When an In atom (bonded to 6 O; 3.99 Å from the defect) at an O vacancy holding two H (charge 0; as two H on metals; the missing O was bonded to 3 In and 1 Zn; nearest metals In at 2.1 Å, In at 2.3 Å, Zn at 2.3 Å, In at 2.4 Å and Zn at 2.9 Å) in am-InGaZnO4 is calculated with HSE06 on r2SCAN geometries (remark: such values missed their lab check, which had only other elements; a learned potential made the glass; includes a lasting rearrangement of the glass), the ¹¹⁵In quadrupole coupling C_Q (eQV_zz/h) is -202 MHz. We ran transition-state theory on HSE06-D3(BJ)//r2SCAN+rVV10 on the reaction O-H* + SiH3Cl → O-SiH3* + HCl on amorphous SiO2 with 4.1 OH per nm² (1.45 nm² cell, gas at 10 Pa) (remark: r2SCAN+rVV10 missed its lab check on sticking probabilities; one patch of a glass that a learned potential made; the adsorbed and transition states count from slightly different forms of the surface; the reference surface relaxed to a lower form; the slab has a lower form) and found that its log10 of the net rate per site in s⁻¹ at 150 °C, ignoring competing reactions is -6.1, its log10 of the net rate per site in s⁻¹ at 250 °C, ignoring competing reactions is -4.9, its log10 of the net rate per site in s⁻¹ at 350 °C, ignoring competing reactions is -4.0 and its log10 of the net rate per site in s⁻¹ at 450 °C, ignoring competing reactions is -3.4.